Calculated properties

Formula & Space group & System & measured & Theory & Remark & Result \\
\hline
cubic SrNiO$_{3}$ & - & - & - & r2SCAN+DMFT at 600 K, paramagnetic & - & mass enhancement by DMFT 1.07; electronic heat capacity coefficient γ by DMFT, per formula unit 1.0 mJ/(mol K²); instantaneous local moment by DMFT 1.186 μB; lasting local moment by DMFT 0.00 μB; paramagnet's gap by DMFT 0.0 eV \\
ScPd$_{2}$Sn$_{2}$ & Pmmn & - & - & r²SCAN & - & volume 20 Å³ per atom \\
Sn$_{2}$H$_{3}$CPO$_{3}$Cl$_{2}$ & P$\bar{1}$ & - & - & r2SCAN+rVV10 & - & density 3.51 g/cm³; energy above competing phases -16 meV/atom; cohesive energy 4.26 eV/atom \\
calcite-type FeBO$_{3}$ & - & - & - & the RPA on a reaction (on r2SCAN's orbitals) & - & mean voltage with Li down to 1.5 V by the RPA 2.18 V \\
K2NiF4-type Sr$_{2}$FeO$_{4}$ & - & (110) slab & - & r²SCAN & - & surface energy 0.8 J/m² \\
Li$_{2}$SrSnTe$_{4}$ & I$\bar{4}$2m & - & - & r2SCAN+rVV10 & - & net magnetic moment 0.0 μB per atom \\
NdCo₂Ga₅(110) & Immm, No. 71 & non-spin-polarized & - & r²SCAN & - & work function 3.6 eV \\
Li$_{4}$(OH)$_{3}$Br & P2$_{1}$/m & - & - & HSE & - & computed least direct gap 6.19 eV \\
Th$_{3}$TlC$_{2}$ & P6$_{3}$/mmc & - & - & GGA-PBEsol & - & density 11.29 g/cm³; energy above competing phases -5 meV/atom; states at Fermi level 0.78 per eV per atom \\
Fe2TiO4 & C2/c & - & Fe2TiO4 (ulvospinel, Fd-3m): formation enthalpy -1497.4 kJ/mol, or -2.2171 eV/atom (298.15 K) & r2SCAN+U & - & formation energy -2.2 eV per atom \\
Mg3N2 & Pn-3m & (100) surface, another cut & - & r²SCAN & may be polar & surface energy 1.6 J/m² \\
PrPdBi & F-43m & (210) surface & - & r²SCAN & - & surface energy 1.1 J/m² \\
Ti$_{2}$NbC$_{3}$ & P$\bar{3}$m1 & (10$\bar{1}$2) slab & - & r²SCAN & - & surface energy 1.6 J/m² \\
SrMg$_{2}$N$_{2}$ & P$\bar{3}$m1 & - & - & r²SCAN & - & shear modulus 78 GPa; Young's modulus 186 GPa \\
Cr$_{2}$TiO$_{5}$ & Cmcm & - & - & r²SCAN & - & formation energy -2.7 eV per atom \\
LuAuIn & P$\bar{6}$2m & - & - & r²SCAN & - & shear modulus 46 GPa; Young's modulus 119 GPa \\
Ba$_{3}$PbCl$_{8}$ & Pm & - & - & r²SCAN & - & density 4.31 g/cm³; energy above competing phases 8 meV/atom; cohesive energy 4.14 eV/atom \\
NH4Fe3(SO4)2(OH)6 & C2 & - & - & r2SCAN+U+rVV10 & - & formation energy -1.3 eV per atom \\
RbScTe2 & R-3m & - & - & r²SCAN & - & bulk modulus 33 GPa \\
Fe$_{13}$Co$_{3}$ & P4/mmm & (101) slab & - & r²SCAN & - & surface energy 2.6 J/m² \\
MgV$_{6}$O$_{5}$F$_{19}$ & P1 & - & - & r2SCAN+U & - & formation energy -2.9 eV per atom \\
CoIn$_{2}$ & Fddd & (010) slab, spin-restricted & - & GGA-PBEsol & - & surface energy 1.1 J/m² \\
Sc$_{6}$Fe$_{2}$In & Immm & - & - & r²SCAN & - & formation energy -0.2 eV per atom \\
V2SnC MAX phase & P63/mmc & - & - & r²SCAN & - & shear modulus 82 GPa; Young's modulus 204 GPa \\
CuInMo$_{2}$O$_{8}$ & C2/c & - & - & HSE & - & computed band gap 1.2 eV \\
GaAl$_{3}$As$_{4}$ & P$\bar{4}$3m & - & - & r²SCAN & - & density 4.09 g/cm³; energy above competing phases 3 meV/atom; cohesive energy 3.72 eV/atom \\
Li3AgCl4 & Pmn21 & - & - & r²SCAN & - & shear modulus 7 GPa; Young's modulus 19 GPa \\
Co2 In1 Pr1 & Pmma & - & - & r²SCAN & 4f moments left out; the magnetic order is undecided & largest atomic moment 2.03 μB; magnetisation 0.55 T; size of the spin polarisation at Fermi level 5 %; lead of parallel spins over the best other order 2 meV per magnetic atom \\
Y$_{3}$VO$_{6}$ & R$\bar{3}$ & - & - & HSE & - & computed least direct gap 3.11 eV \\
Li$_{2}$Cd$_{2}$O$_{3}$ & C2/m & - & - & AFQMC on cohesion (against r2SCAN) & - & correction by AFQMC to the cohesive energy 0.00 eV per atom \\
Na$_{3}$InF$_{6}$ & P2$_{1}$/c & - & - & HSE & - & computed band gap 7.6 eV \\
L12 MnNi$_{3}$ & Pm$\bar{3}$m & - & - & r²SCAN & - & bulk modulus 190 GPa \\